Relaxed structures from a DFT study of interstitial Fe in Ga3AlP4 (P-43m)

They can include metastable forms and reference structures, such as a clean host or a free molecule. Learned potentials proposed many of the starting structures, and made any amorphous part.

A periodic cell (Al12FeGa36P48, charge +1, atomic moments summing to 2.8 μB), relaxed in r2SCAN:
97
Lattice="5.4595 10.9189 5.4595 5.4595 5.4595 -10.9189 -5.4595 10.9189 -5.4595" pbc="T T T"
P 1.36 17.729 -15.013
Ga 2.729 10.915 -13.645
Ga 2.731 16.367 -13.549
P 1.343 15.001 -12.264
P 4.107 17.751 -12.265
Al 5.458 10.926 -10.913
Ga 2.745 13.65 -10.922
Al -0.006 16.392 -10.917
Al 5.465 16.372 -10.905
Ga 2.725 19.11 -10.91
Al 5.449 21.824 -10.924
P 4.082 9.564 -9.561
P 1.374 12.278 -9.575
P -1.372 15.022 -9.562
P 1.361 17.745 -9.556
P 4.088 20.474 -9.553
P 4.092 15.016 -9.549
P 6.799 23.186 -9.543
Ga 2.721 5.468 -8.185
Ga -0.004 8.189 -8.185
Ga 5.449 8.236 -8.174
Ga 2.727 10.926 -8.183
Ga 8.188 10.932 -8.188
Ga -2.707 10.953 -8.245
Ga 5.456 13.646 -8.186
Ga 0.072 13.706 -8.247
Ga 2.74 16.394 -8.189
Ga 8.178 16.377 -8.19
Ga 5.461 19.111 -8.193
Ga 2.723 21.836 -8.189
Ga 5.448 24.564 -8.184
P -1.32 12.337 -6.873
P 4.101 6.835 -6.836
P 1.361 9.553 -6.827
P 6.834 9.568 -6.817
P 4.094 12.281 -6.82
P 1.383 15.027 -6.821
P 6.818 15.016 -6.826
P 4.104 17.753 -6.822
P 9.536 17.755 -6.83
P 1.361 20.472 -6.824
P 6.821 20.476 -6.823
P 4.088 23.203 -6.823
Ga 2.736 8.194 -5.461
Fe -2.69 10.924 -5.457
Al 0.027 10.931 -5.471
Al 5.458 10.922 -5.452
Ga 2.735 13.646 -5.457
Ga 8.179 13.645 -5.465
Ga -2.701 13.714 -5.488
Al 0 16.377 -5.465
Al 5.455 16.376 -5.459
Al 10.833 16.374 -5.454
Ga 2.726 19.105 -5.465
Ga 8.176 19.11 -5.454
Al 5.454 21.837 -5.466
P 1.377 6.814 -4.109
P -1.382 9.527 -4.059
P 4.093 9.557 -4.096
P 1.36 12.285 -4.095
P 6.824 12.287 -4.096
P -1.359 15.023 -4.084
P 4.094 15.013 -4.092
P 9.53 15.004 -4.08
P 1.367 17.738 -4.103
P 6.813 17.747 -4.094
P 4.094 20.469 -4.096
Ga -0.014 19.091 -2.765
Ga 2.738 5.462 -2.726
Ga 0.065 8.164 -2.703
Ga 5.459 8.19 -2.732
Ga 2.737 10.923 -2.731
Ga -0.001 13.643 -2.73
Ga 5.462 13.65 -2.731
Ga 2.725 16.369 -2.733
P 1.352 4.104 -1.373
P -1.357 6.829 -1.376
P 4.098 6.827 -1.363
P 1.379 9.567 -1.357
P 4.098 12.289 -1.368
P 1.359 15.011 -1.37
P 6.823 15.019 -1.366
P 4.101 17.73 -1.37
P -1.357 17.751 -1.363
P 1.352 20.478 -1.342
Ga 2.733 8.185 0.004
Al 5.454 10.915 -0.01
Ga 2.727 13.646 -0.005
Ga 8.186 13.65 -0.004
Al 5.458 16.365 0.006
Ga 2.73 19.02 0.019
P 1.362 6.83 1.364
P 4.091 9.565 1.362
P 1.364 12.288 1.362
P 6.807 12.292 1.358
P 4.087 15.011 1.367
Ga 5.452 13.649 2.732

A periodic cell (Al6FeGa18P24, atomic moments summing to 2.1 μB), relaxed in r2SCAN:
49
Lattice="-5.4595 -5.4595 5.4595 -5.4595 5.4595 5.4595 -5.4595 0 -10.9189" pbc="T T T"
P -6.812 -1.321 -9.543
Fe -5.432 0.051 -8.165
P -9.546 -1.323 -6.799
P -6.816 1.412 -6.81
Al -10.906 -5.415 -5.459
Ga -8.173 -2.68 -5.445
Al -10.908 0.046 -5.44
Al -5.443 0.046 -5.42
Ga -8.183 2.784 -5.428
P -9.533 -4.049 -4.067
P -12.278 -1.316 -4.08
P -6.812 -1.322 -4.073
P -9.535 1.399 -4.078
Ga -5.439 -2.671 -2.707
Ga -10.899 -2.644 -2.71
Ga -13.632 0.047 -2.709
Ga -8.167 0.046 -2.709
Ga -2.711 0.054 -2.711
Ga -10.901 2.74 -2.709
P -6.803 1.415 -1.353
P -6.799 -4.034 -1.338
P -14.992 -1.317 -1.347
P -9.528 -1.311 -1.337
P -4.078 -1.301 -1.347
P -12.273 1.409 -1.342
P -9.534 4.138 -1.338
Ga -8.173 -2.679 0.024
Al -10.902 0.053 0.017
Al -5.446 0.054 0.018
Ga -8.162 2.76 0.033
P -9.534 -4.042 1.38
P -12.257 -1.32 1.377
P -6.807 -1.311 1.385
P -9.545 1.413 1.392
P -4.085 1.422 1.379
P -6.806 4.155 1.383
Ga -10.896 -2.68 2.748
Ga -2.752 0.042 2.74
Ga -5.444 2.789 2.746
Ga -5.452 -2.681 2.753
Ga -13.588 0.047 2.756
Ga -8.171 0.049 2.751
P -6.813 -4.043 4.119
P -9.538 -1.311 4.114
P -6.8 1.415 4.109
Ga -8.176 -2.681 5.476
Al -10.899 0.052 5.48
Ga -8.19 2.76 5.466
P -9.544 1.413 6.855

A periodic cell (Al6FeGa18P24, atomic moments summing to 2.1 μB), relaxed in r2SCAN with forces of up to 0.11 eV/Å left:
49
Lattice="-5.4595 -5.4595 5.4595 -5.4595 5.4595 5.4595 -5.4595 0 -10.9189" pbc="T T T"
Ga -8.188 -0.009 -8.168
P -9.557 -1.413 -6.792
P -6.814 1.327 -6.799
P -9.557 4.046 -6.793
Ga -8.183 -2.776 -5.39
Al -10.919 -0.038 -5.435
Al -5.454 -0.039 -5.441
Ga -8.182 2.69 -5.436
Al -10.913 5.42 -5.439
P -9.557 -4.143 -4.063
P -12.272 -1.415 -4.081
P -6.815 -1.396 -4.071
P -9.537 1.312 -4.08
P -4.091 1.329 -4.077
P -12.263 4.051 -4.081
Ga -10.914 -2.77 -2.706
Ga -13.64 -0.087 -2.706
Ga -8.177 -0.036 -2.703
Ga -2.728 -0.039 -2.713
Fe -13.621 2.686 -2.734
Ga -10.864 2.682 -2.709
Ga -5.451 2.695 -2.711
P -9.549 -1.4 -1.35
P -4.094 -1.398 -1.347
P -12.271 1.318 -1.338
P -6.812 1.332 -1.341
P -9.539 4.061 -1.338
Ga -8.189 -2.765 0.017
Al -10.907 -0.044 0.027
Al -5.453 -0.04 0.023
Ga -8.179 2.693 0.024
P -12.281 -1.402 1.387
P -6.824 -1.402 1.38
P -9.547 1.334 1.387
P -4.094 1.33 1.38
P -6.817 4.058 1.388
Ga -8.186 -0.037 2.744
Ga -10.913 2.693 2.749
Ga -5.454 2.692 2.748
Ga -5.499 -2.778 2.751
Ga -13.637 -0.036 2.755
P -6.828 -4.145 4.124
P -9.547 -1.398 4.113
P -12.278 1.337 4.115
P -6.813 1.318 4.104
Ga -8.181 2.687 5.435
Ga -8.187 -2.767 5.476
Al -10.918 -0.041 5.476
P -9.555 1.322 6.839

A periodic cell (Al6FeGa18P24, charge +1, atomic moments summing to 2.8 μB), relaxed in r2SCAN:
49
Lattice="-5.4595 -5.4595 5.4595 -5.4595 5.4595 5.4595 -5.4595 0 -10.9189" pbc="T T T"
Al -5.463 0.003 -10.903
Ga -8.15 -0.019 -8.162
P -9.546 -1.364 -6.821
P -6.816 1.379 -6.815
Ga -8.189 -2.746 -5.461
Al -10.911 -0.008 -5.46
Al -5.471 0.004 -5.455
Ga -8.191 2.724 -5.459
P -9.558 -4.092 -4.092
P -12.274 -1.356 -4.085
P -6.828 -1.37 -4.103
P -9.563 1.373 -4.105
P -12.278 4.088 -4.093
Ga -8.219 -0.02 -2.773
Ga -10.914 -2.733 -2.73
Ga -5.479 -2.729 -2.731
Ga -2.749 0.037 -2.713
Ga -10.923 2.719 -2.728
P -6.84 -4.091 -1.37
P -9.556 -1.359 -1.363
P -4.08 -1.381 -1.382
P -12.29 1.362 -1.373
P -9.572 4.119 -1.382
P -15 -1.343 -1.348
P -6.847 1.347 -1.345
Ga -8.2 -2.731 -0.01
Al -5.459 -0.074 -0.006
Al -10.931 -0.001 -0.013
Ga -8.287 2.73 -0.01
Fe -5.455 2.752 0
P -9.562 -4.087 1.363
P -12.294 -1.357 1.359
P -6.822 -1.396 1.367
P -9.583 1.36 1.371
P -4.114 1.359 1.384
P -6.839 4.072 1.376
Ga -10.905 -2.698 2.693
Ga -5.447 -2.731 2.742
Ga -13.655 0.008 2.72
Ga -8.137 0.044 2.67
Ga -5.462 2.739 2.827
P -6.817 -4.094 4.097
P -9.506 -1.307 4.056
P -6.835 1.36 4.119
Ga -8.138 -2.699 5.443
Al -10.902 0.043 5.435
Ga -8.191 2.731 5.474
P -9.555 1.369 6.831
Ga -8.191 0.002 8.185

A periodic cell (Al6FeGa18P24, charge +3, net moment 5 μB), relaxed in HSE06:
49
Lattice="-5.4595 -5.4595 5.4595 -5.4595 5.4595 5.4595 -5.4595 0 -10.9189" pbc="T T T"
P -6.806 1.328 -6.845
Ga -8.187 -2.596 -5.462
Ga -8.186 2.604 -5.462
Al -5.453 0.004 -5.441
P -9.553 -4.106 -4.098
P -6.797 -1.36 -4.075
P -9.567 1.327 -4.078
Ga -10.849 2.802 -2.799
Ga -10.98 -2.659 -2.668
Ga -8.159 0.002 -2.725
Ga -2.752 -0.007 -2.728
Ga -5.371 2.657 -2.654
P -6.795 -4.078 -1.353
P -15.011 -1.36 -1.353
P -9.506 -1.385 -1.379
P -4.103 -1.357 -1.364
P -12.279 1.354 -1.363
P -6.83 1.37 -1.36
P -9.562 4.074 -1.326
Ga -8.159 -2.732 0.019
Fe -13.644 0.009 -0.005
Al -10.781 0 0.001
Al -5.457 0 -0.002
Al -0.131 -0.001 -0.003
Ga -8.162 2.724 0.02
P -9.545 -4.09 1.344
P -12.282 -1.359 1.35
P -6.81 -1.357 1.36
P -1.408 -1.387 1.376
P -9.524 1.375 1.385
P -4.082 1.369 1.354
P -6.826 4.122 1.37
Ga -5.541 2.656 2.648
Ga -5.476 -2.731 2.72
Ga -8.16 -0.007 2.724
Ga -2.755 0.002 2.721
Ga -10.897 2.728 2.735
Ga -13.637 -0.003 2.861
P -6.846 -4.085 4.071
P -4.118 -1.359 4.072
P -9.547 -1.336 4.087
P -6.827 1.371 4.112
Ga -8.21 -2.736 5.432
Al -5.462 0.003 5.438
Ga -8.215 2.728 5.435
Al -10.917 -0.01 5.457
P -6.814 -1.386 6.782
P -9.579 1.381 6.807
Ga -8.196 -0.002 8.052

A periodic cell (Al6FeGa18P24, charge +2, net moment 4 μB), relaxed in HSE06:
49
Lattice="-5.4595 -5.4595 5.4595 -5.4595 5.4595 5.4595 -5.4595 0 -10.9189" pbc="T T T"
P -6.813 1.337 -6.836
Ga -8.185 -2.629 -5.465
Ga -8.185 2.639 -5.462
Al -5.451 0.002 -5.448
P -9.57 -4.084 -4.085
P -6.798 -1.362 -4.084
P -9.558 1.338 -4.089
Ga -10.855 2.775 -2.776
Ga -10.972 -2.683 -2.686
Ga -8.165 -0.003 -2.732
Ga -2.744 -0.005 -2.73
Ga -5.384 2.673 -2.676
P -9.521 -1.381 -1.377
P -4.099 -1.357 -1.363
P -12.261 1.378 -1.379
P -6.829 1.365 -1.364
P -9.552 4.084 -1.339
Ga -8.166 -2.733 0.009
Fe -13.65 -0.007 -0.004
Al -10.812 -0.003 0
Al -5.458 0.002 -0.003
Al -0.107 -0.003 -0.001
Ga -8.165 2.729 0.011
P -9.542 -4.094 1.347
P -12.254 -1.377 1.378
P -6.817 -1.358 1.357
P -1.393 -1.384 1.378
P -9.527 1.373 1.375
P -4.083 1.364 1.355
P -6.826 4.116 1.369
Ga -5.475 -2.728 2.723
Ga -8.168 -0.005 2.726
Ga -2.749 -0.002 2.728
Ga -10.898 2.729 2.731
Ga -5.527 2.669 2.668
Ga -13.633 -0.001 2.827
P -6.845 -4.085 4.079
P -4.116 -1.36 4.08
P -9.546 -1.343 4.088
P -12.256 1.379 4.102
P -6.831 1.368 4.11
P -4.12 4.083 4.08
Ga -8.206 -2.729 5.443
Al -5.463 0.003 5.445
Ga -8.209 2.729 5.445
Al -10.916 -0.007 5.458
P -6.82 -1.375 6.796
P -9.576 1.38 6.814
Ga -8.196 0.003 8.088

A periodic cell (Al6FeGa18P24, charge +1, net moment 3 μB), relaxed in HSE06:
49
Lattice="-5.4595 -5.4595 5.4595 -5.4595 5.4595 5.4595 -5.4595 0 -10.9189" pbc="T T T"
P -6.817 1.345 -6.84
Ga -8.173 -2.657 -5.484
Al -5.463 0.003 -5.45
Ga -8.174 2.658 -5.449
P -9.561 -4.103 -4.098
P -6.815 -1.36 -4.083
P -9.554 1.333 -4.099
Ga -10.856 2.767 -2.781
Ga -10.934 -2.705 -2.702
Ga -8.178 -0.001 -2.72
Ga -2.732 -0.009 -2.733
Ga -5.39 2.689 -2.69
P -6.81 -4.079 -1.36
P -9.545 -1.363 -1.359
P -4.095 -1.362 -1.367
P -12.252 1.416 -1.414
P -6.82 1.367 -1.361
P -9.559 4.09 -1.34
Ga -8.181 -2.726 0.005
Fe -13.614 0 -0.003
Al -10.897 0.006 -0.003
Al -5.458 -0.005 -0.006
Al -0.083 -0.006 -0.009
Ga -8.181 2.722 0.007
P -4.085 1.357 1.348
P -9.54 -4.104 1.351
P -12.266 -1.409 1.409
P -6.823 -1.358 1.359
P -1.384 -1.377 1.373
P -9.554 1.362 1.365
P -6.824 4.1 1.362
Ga -5.469 -2.726 2.721
Ga -8.181 0.003 2.725
Ga -2.745 -0.005 2.726
Ga -10.907 2.73 2.727
Ga -5.477 2.697 2.686
Ga -13.627 -0.019 2.808
P -6.838 -4.084 4.08
P -4.117 -1.356 4.087
P -9.544 -1.344 4.101
P -6.826 1.374 4.096
P -4.119 4.088 4.098
Ga -8.196 -2.728 5.451
Al -10.924 -0.002 5.458
Al -5.476 0 5.45
Ga -8.201 2.726 5.451
P -6.821 -1.377 6.814
P -9.572 1.371 6.816
Ga -8.175 0.024 8.126

A periodic cell (Al6FeGa18P24, net moment 2 μB), relaxed in HSE06:
49
Lattice="-5.4595 -5.4595 5.4595 -5.4595 5.4595 5.4595 -5.4595 0 -10.9189" pbc="T T T"
P -6.818 1.348 -6.851
Ga -8.164 -2.73 -5.499
Al -5.449 -0.019 -5.5
Ga -8.18 2.719 -5.487
P -9.572 -4.071 -4.149
P -6.81 -1.37 -4.126
P -9.54 1.35 -4.131
Ga -8.179 -0.007 -2.762
Ga -2.7 -0.024 -2.762
Ga -10.897 2.714 -2.766
Ga -10.924 -2.729 -2.745
Ga -13.626 -0.019 -2.745
P -9.542 -1.373 -1.394
P -4.078 -1.37 -1.392
P -6.812 1.344 -1.393
P -12.262 1.355 -1.395
P -9.549 4.081 -1.395
Fe -6.812 4.06 -1.404
Ga -8.16 -2.736 -0.044
Al -10.914 -0.02 -0.031
Al -5.447 -0.006 -0.031
Ga -8.233 2.661 0.022
P -9.509 -4.134 1.304
P -12.272 -1.376 1.329
P -6.808 -1.372 1.335
P -4.08 1.347 1.332
P -6.796 4.087 1.321
P -9.568 1.325 1.368
Ga -10.853 -2.801 2.642
Ga -13.69 0.038 2.646
Ga -5.453 -2.731 2.711
Ga -8.174 -0.025 2.717
Ga -2.716 -0.014 2.696
Ga -10.915 2.726 2.712
Ga -5.446 2.711 2.688
P -6.811 -4.107 4.068
P -9.559 -1.368 4.08
P -4.082 -1.37 4.069
P -12.258 1.34 4.071
P -6.805 1.351 4.066
P -4.088 4.079 4.062
Ga -8.188 -2.743 5.427
Al -5.448 -0.012 5.433
Ga -8.165 2.726 5.421
Al -5.453 5.441 5.421
Al -10.858 0.037 5.48
P -6.817 -1.376 6.791
P -9.511 1.384 6.827
P -6.806 4.083 6.793

A periodic cell (Al6FeGa18P24, charge -1, net moment 1 μB), relaxed in HSE06:
49
Lattice="-5.4595 -5.4595 5.4595 -5.4595 5.4595 5.4595 -5.4595 0 -10.9189" pbc="T T T"
Ga -8.173 -0.006 -8.199
P -6.819 1.36 -6.822
Ga -8.187 -2.723 -5.462
Al -5.464 -0.002 -5.452
Ga -8.187 2.721 -5.463
P -9.56 -4.091 -4.053
P -6.824 -1.364 -4.089
P -4.076 1.35 -4.105
P -9.557 1.362 -4.098
P -12.265 4.099 -4.11
Ga -10.934 -2.707 -2.722
Ga -5.453 -2.724 -2.732
Ga -8.201 -0.006 -2.727
Ga -2.711 -0.002 -2.728
Ga -5.438 2.694 -2.723
Ga -10.904 2.751 -2.738
P -6.811 -4.077 -1.355
P -9.567 -1.36 -1.355
P -4.093 -1.355 -1.368
P -12.271 1.364 -1.408
P -6.828 1.357 -1.362
P -9.554 4.092 -1.34
Ga -8.189 -2.718 -0.001
Al -16.337 -0.001 -0.005
Fe -13.642 0.005 -0.001
Al -10.952 -0.003 0.002
Al -5.457 0.002 -0.003
Ga -8.19 2.721 0.009
P -12.269 -1.375 1.41
P -6.819 -1.355 1.364
P -9.57 1.361 1.361
P -4.084 1.357 1.356
P -6.816 4.096 1.357
Ga -5.461 -2.725 2.728
Ga -8.201 -0.001 2.721
Ga -5.475 2.692 2.718
Ga -13.641 -0.001 2.783
P -6.801 -4.1 4.096
P -9.556 -1.36 4.098
P -4.088 -1.365 4.084
P -6.836 1.348 4.101
Ga -8.184 -2.739 5.443
Al -5.448 -0.002 5.449
Al -10.916 0.005 5.458
Ga -8.184 2.741 5.454
P -6.82 -1.368 6.795
P -9.561 1.384 6.81
Ga -8.192 -0.003 8.13
P -9.564 -1.373 9.504

A periodic cell (Al6FeGa18P24, charge -2, net moment 2 μB), relaxed in HSE06:
49
Lattice="-5.4595 -5.4595 5.4595 -5.4595 5.4595 5.4595 -5.4595 0 -10.9189" pbc="T T T"
Ga -8.164 -0.011 -8.2
P -6.813 1.359 -6.828
Ga -8.186 -2.702 -5.463
Al -10.907 -0.003 -5.464
Al -5.465 -0.002 -5.457
Ga -8.186 2.723 -5.465
P -9.555 -4.075 -4.053
P -6.821 -1.355 -4.085
P -4.072 1.344 -4.101
P -9.559 1.361 -4.097
Ga -10.935 -2.683 -2.718
Ga -8.209 -0.01 -2.727
Ga -2.703 0.001 -2.727
Ga -5.44 2.673 -2.716
Ga -10.9 2.774 -2.744
P -6.808 -4.076 -1.354
P -4.09 -1.36 -1.368
P -6.832 1.349 -1.354
P -12.274 1.379 -1.412
P -9.571 -1.351 -1.342
P -9.55 4.102 -1.342
Ga -8.189 -2.726 0.002
Al -16.317 0.001 -0.001
Fe -13.64 0.001 0.002
Al -10.972 -0.002 -0.001
Al -5.457 0.003 -0.003
Ga -8.189 2.715 0.011
P -12.269 -1.382 1.412
P -6.821 -1.36 1.362
P -4.082 1.349 1.35
P -9.578 1.36 1.358
P -6.81 4.083 1.357
Ga -5.465 -2.729 2.726
Ga -8.208 0.003 2.72
Ga -10.909 2.731 2.73
Ga -5.473 2.672 2.712
Ga -13.64 0 2.773
P -4.104 4.08 4.044
P -6.796 -4.1 4.1
P -9.56 -1.374 4.096
P -4.093 -1.355 4.081
P -6.841 1.343 4.1
Ga -8.186 -2.745 5.442
Al -10.917 0.005 5.457
Ga -8.185 2.733 5.452
P -6.825 -1.358 6.797
P -9.567 1.385 6.81
P -6.802 4.107 6.797
Ga -8.194 0 8.138

A periodic cell (Al6FeGa18P24, charge +3, net moment 5 μB), relaxed in DD-RSH-CAM:
49
Lattice="-5.4595 -5.4595 5.4595 -5.4595 5.4595 5.4595 -5.4595 0 -10.9189" pbc="T T T"
P -6.802 1.321 -6.843
Ga -8.187 -2.588 -5.462
Ga -8.187 2.596 -5.462
Al -5.452 0.004 -5.439
P -9.57 -4.099 -4.091
P -6.791 -1.356 -4.076
P -9.57 1.319 -4.08
Ga -10.844 2.808 -2.805
Ga -10.986 -2.653 -2.661
Ga -8.156 0.002 -2.724
Ga -2.753 -0.007 -2.727
Ga -5.365 2.651 -2.647
P -9.505 -1.383 -1.375
P -4.107 -1.353 -1.361
P -12.262 1.361 -1.371
P -6.827 1.365 -1.354
P -9.565 4.075 -1.319
Ga -8.157 -2.732 0.021
Fe -13.644 0.007 -0.004
Al -10.773 0.001 0.001
Al -5.457 -0.001 -0.002
Al -0.139 0 -0.004
Ga -8.16 2.724 0.021
P -9.546 -4.093 1.342
P -4.085 1.364 1.348
P -12.264 -1.367 1.358
P -6.807 -1.353 1.357
P -1.409 -1.384 1.373
P -9.524 1.375 1.385
P -6.825 4.128 1.367
Ga -5.546 2.651 2.641
Ga -5.477 -2.731 2.718
Ga -8.159 -0.008 2.724
Ga -2.758 0.003 2.72
Ga -10.896 2.728 2.737
Ga -13.637 -0.004 2.869
P -6.846 -4.085 4.071
P -4.123 -1.355 4.073
P -9.548 -1.331 4.089
P -12.25 1.38 4.111
P -6.826 1.369 4.114
P -4.109 4.092 4.099
Ga -8.213 -2.736 5.431
Al -5.464 0.004 5.436
Ga -8.216 2.728 5.432
Al -10.917 -0.01 5.457
P -6.81 -1.385 6.775
P -9.583 1.38 6.802
Ga -8.196 -0.003 8.044

A periodic cell (Al6FeGa18P24, charge +2, net moment 4 μB), relaxed in DD-RSH-CAM:
49
Lattice="-5.4595 -5.4595 5.4595 -5.4595 5.4595 5.4595 -5.4595 0 -10.9189" pbc="T T T"
P -6.81 1.33 -6.833
Ga -8.185 -2.623 -5.465
Ga -8.185 2.635 -5.463
Al -5.45 0.002 -5.447
P -9.589 -4.074 -4.075
P -6.793 -1.358 -4.085
P -9.56 1.331 -4.092
Ga -10.849 2.785 -2.787
Ga -10.978 -2.673 -2.676
Ga -8.163 -0.003 -2.731
Ga -2.745 -0.006 -2.73
Ga -5.378 2.664 -2.665
P -9.519 -1.375 -1.371
P -4.101 -1.354 -1.361
P -12.242 1.388 -1.389
P -6.826 1.358 -1.357
P -9.554 4.087 -1.333
Ga -8.165 -2.732 0.011
Fe -13.651 -0.008 -0.004
Al -10.806 0 0.002
Al -5.458 -0.002 -0.003
Al -0.114 -0.001 -0.003
Ga -8.164 2.728 0.011
P -9.543 -4.098 1.345
P -4.086 1.357 1.348
P -12.233 -1.388 1.389
P -6.814 -1.355 1.355
P -1.395 -1.379 1.372
P -9.526 1.373 1.376
P -6.824 4.12 1.364
Ga -5.476 -2.728 2.722
Ga -8.168 -0.006 2.726
Ga -2.751 -0.002 2.726
Ga -10.897 2.729 2.732
Ga -5.533 2.66 2.657
Ga -13.632 -0.001 2.832
P -6.846 -4.086 4.079
P -4.121 -1.356 4.081
P -9.548 -1.339 4.093
P -12.252 1.378 4.107
P -6.829 1.365 4.112
P -4.142 4.072 4.068
Ga -8.207 -2.73 5.442
Al -5.464 0.003 5.443
Ga -8.211 2.729 5.443
Al -10.916 -0.007 5.458
P -6.817 -1.373 6.79
P -9.58 1.378 6.809
Ga -8.197 0.003 8.082

A periodic cell (Al6FeGa18P24, charge +1, net moment 3 μB), relaxed in DD-RSH-CAM:
49
Lattice="-5.4595 -5.4595 5.4595 -5.4595 5.4595 5.4595 -5.4595 0 -10.9189" pbc="T T T"
P -6.811 1.337 -6.839
Ga -8.172 -2.654 -5.484
Ga -8.171 2.651 -5.45
Al -5.462 0.002 -5.449
P -9.571 -4.102 -4.096
P -6.811 -1.356 -4.084
P -9.557 1.327 -4.102
P -4.083 1.352 -4.112
Ga -10.853 2.773 -2.787
Ga -10.936 -2.7 -2.698
Ga -8.178 -0.001 -2.719
Ga -2.734 -0.01 -2.734
Ga -5.387 2.684 -2.684
P -6.806 -4.079 -1.354
P -9.546 -1.36 -1.355
P -4.098 -1.359 -1.364
P -12.24 1.422 -1.42
P -6.818 1.362 -1.356
P -9.561 4.092 -1.335
Ga -8.181 -2.725 0.007
Fe -13.615 0 -0.003
Al -10.895 0.007 -0.003
Al -5.458 -0.006 -0.005
Al -0.091 -0.003 -0.01
Ga -8.181 2.721 0.007
P -4.088 1.353 1.345
P -12.256 -1.414 1.413
P -6.82 -1.355 1.358
P -1.386 -1.374 1.368
P -9.555 1.36 1.363
P -6.822 4.104 1.358
Ga -5.469 -2.726 2.72
Ga -8.181 0.002 2.724
Ga -2.747 -0.006 2.725
Ga -10.906 2.73 2.728
Ga -5.481 2.694 2.682
Ga -13.626 -0.018 2.813
P -6.839 -4.084 4.079
P -4.121 -1.353 4.089
P -9.546 -1.34 4.104
P -6.824 1.371 4.098
P -4.127 4.085 4.097
Ga -8.197 -2.728 5.45
Al -5.476 0.001 5.449
Ga -8.203 2.726 5.45
Al -10.924 -0.001 5.459
P -6.816 -1.375 6.808
P -9.575 1.369 6.812
Ga -8.174 0.023 8.122

A periodic cell (Al6FeGa18P24, net moment 2 μB), relaxed in DD-RSH-CAM:
49
Lattice="-5.4595 -5.4595 5.4595 -5.4595 5.4595 5.4595 -5.4595 0 -10.9189" pbc="T T T"
P -6.808 1.355 -6.85
Ga -8.166 -2.718 -5.51
Al -5.453 -0.033 -5.513
Ga -8.197 2.695 -5.487
P -9.59 -4.051 -4.178
P -4.015 1.277 -4.2
P -6.807 -1.36 -4.127
P -9.555 1.336 -4.128
Ga -10.926 -2.721 -2.753
Ga -8.172 0.003 -2.758
Ga -2.691 -0.041 -2.761
Ga -10.908 2.7 -2.772
Ga -5.458 -2.712 -2.745
Ga -13.629 -0.007 -2.742
P -9.547 -1.358 -1.392
P -4.085 -1.36 -1.388
P -12.26 1.348 -1.378
P -6.801 1.383 -1.392
P -9.547 4.07 -1.398
Fe -6.814 4.054 -1.406
Ga -8.161 -2.711 -0.048
Al -10.921 -0.036 -0.023
Al -5.451 0.002 -0.032
Ga -8.292 2.639 0.085
P -12.28 -1.39 1.33
P -6.808 -1.361 1.332
P -4.08 1.333 1.338
P -6.787 4.071 1.317
P -9.603 1.28 1.402
Ga -10.787 -2.824 2.575
Ga -13.718 0.064 2.618
Ga -5.451 -2.722 2.715
Ga -8.17 -0.039 2.732
Ga -2.705 -0.011 2.698
Ga -5.428 2.699 2.698
P -6.814 -4.102 4.061
P -9.561 -1.39 4.087
P -4.087 -1.354 4.069
P -12.259 1.346 4.073
P -6.805 1.355 4.07
Ga -8.181 -2.76 5.447
Al -5.456 -0.007 5.433
Ga -8.156 2.736 5.422
Al -10.835 0.059 5.499
P -6.82 -1.367 6.792
P -9.503 1.404 6.832
P -6.79 4.093 6.786
P -9.544 -1.377 9.53
Al -10.915 -0.007 10.867

A periodic cell (Al6FeGa18P24, charge -1, net moment 1 μB), relaxed in DD-RSH-CAM:
49
Lattice="-5.4595 -5.4595 5.4595 -5.4595 5.4595 5.4595 -5.4595 0 -10.9189" pbc="T T T"
P -6.815 1.356 -6.83
Ga -8.188 -2.65 -5.462
Al -10.92 0.011 -5.456
Al -5.453 0.011 -5.465
Ga -8.185 2.69 -5.463
P -9.574 -4.084 -4.083
P -6.801 -1.34 -4.091
P -4.081 1.348 -4.104
P -9.557 1.357 -4.093
Ga -10.894 2.761 -2.763
Ga -10.938 -2.696 -2.699
Ga -8.189 0.001 -2.727
Ga -2.712 -0.01 -2.738
Ga -5.425 2.653 -2.685
P -6.799 -4.079 -1.35
P -9.545 -1.357 -1.352
P -4.089 -1.354 -1.369
P -12.261 1.376 -1.381
P -9.562 4.099 -1.356
P -6.83 1.34 -1.338
Ga -8.181 -2.728 0.005
Fe -13.643 0.005 -0.002
Al -10.873 -0.003 0.018
Al -5.457 -0.019 -0.001
Al -0.042 -0.003 -0.021
Ga -8.187 2.734 0
P -1.368 -1.361 1.348
P -4.082 1.339 1.334
P -12.22 -1.394 1.412
P -6.825 -1.354 1.366
P -9.548 1.375 1.368
P -6.807 4.09 1.354
Ga -5.466 -2.723 2.725
Ga -8.201 -0.008 2.733
Ga -2.723 -0.001 2.721
Ga -10.906 2.737 2.729
Ga -5.485 2.653 2.681
Ga -13.624 0 2.793
P -4.151 4.069 4.044
P -6.826 -4.086 4.086
P -9.565 -1.368 4.101
P -4.114 -1.338 4.088
P -6.831 1.347 4.1
Ga -8.191 2.73 5.448
Ga -8.185 -2.727 5.452
Al -10.917 -0.003 5.457
P -6.811 -1.362 6.811
P -9.576 1.381 6.804
Ga -8.208 0.001 8.118
